DFT results

We ran r²SCAN with HSE06 band edges on the Mg vacancy in Mg$_{2}$HfO$_{4}$ [C2/m] and found that its unpaired-spin count for q = -1 is 1 and its unpaired-spin count for q = -2 is 0.00.
When a N self-interstitial in InGaN$_{2}$ [Pmc2$_{1}$] is calculated with r²SCAN with HSE06 band edges, the unpaired-spin count for q = +2 is 1, the unpaired-spin count for q = +1 is 2 and the unpaired-spin count for q = 0 is 1.
We ran r²SCAN+rVV10 with HSE06 band edges on N on Se's site in SiSeS [Cmmm] (remark: further charges may be stable) and found that its unpaired-spin count for q = 0 is 1 and its unpaired-spin count for q = -1 is 0.00.
We ran r²SCAN+rVV10 with HSE06 band edges on interstitial S in RhSF [P3m1] (remark: further charges may be stable) and found that its unpaired-spin count for q = 0 is 0.00 and its unpaired-spin count for q = -1 is 1.
We ran r²SCAN+rVV10 with HSE06 band edges on Se on Hg's site in HgZnSe2 [I-42d] (remark: further charges may be stable) and found that its unpaired-spin count for q = +2 is 0.00, its unpaired-spin count for q = +1 is 1 and its unpaired-spin count for q = 0 is 0.00.
When an In-on-Sb antisite defect in InSbO$_{4}$ [P2$_{1}$/c] is calculated with r²SCAN with HSE06 band edges (remark: further charges may be stable), the unpaired-spin count for q = 0 is 0.00, the unpaired-spin count for q = -1 is 1 and the unpaired-spin count for q = -2 is 0.00.
When a Cd self-interstitial in MgCd$_{2}$Te$_{3}$ [Cc] is calculated with r²SCAN+rVV10 with HSE06 band edges (remark: further charges may be stable), the unpaired-spin count for q = +2 is 0.00, the unpaired-spin count for q = +1 is 1 and the unpaired-spin count for q = 0 is 0.00.
We ran r²SCAN+rVV10 with HSE06 band edges on Mg-site Co in MgHg$_{2}$CdTe$_{4}$ [I$\bar{4}$2m] and found that its unpaired-spin count for q = 0 is 3.
We ran r²SCAN with HSE06 band edges on a Si self-interstitial in X1-Lu$_{2}$SiO$_{5}$ and found that its unpaired-spin count for q = +4 is 0.00, its unpaired-spin count for q = +2 is 0.00, its unpaired-spin count for q = +1 is 1, its unpaired-spin count for q = 0 is 0.00, its unpaired-spin count for q = -1 is 1 and its unpaired-spin count for q = -2 is 0.00.
When Ac-site Mg in Ac$_{3}$Si$_{2}$S$_{8}$I [C2/c] (site (0.2, 0.38, 0.68), multiplicity 8, Wyckoff letter f) is calculated with r²SCAN+rVV10 with HSE06 band edges, the unpaired-spin count for q = +1 is 0.00, the unpaired-spin count for q = 0 is 1 and the unpaired-spin count for q = -1 is 0.00.
When O on F's site in Sn(PF6)F [P1] (site 1a at 0.03 0.95 0.43) is calculated with r²SCAN+rVV10 with HSE06 band edges, the unpaired-spin count for q = +1 is 0.00, the unpaired-spin count for q = 0 is 1 and the unpaired-spin count for q = -1 is 0.00.
We ran r²SCAN with HSE06 band edges on O-site Cl in Li$_{2}$O$_{2}$ [P$\bar{6}$2m] (Wyckoff 2e, x = 0, y = 0, z = 0.31) and found that its unpaired-spin count for q = +1 is 0.00, its unpaired-spin count for q = 0 is 1 and its unpaired-spin count for q = -1 is 0.00.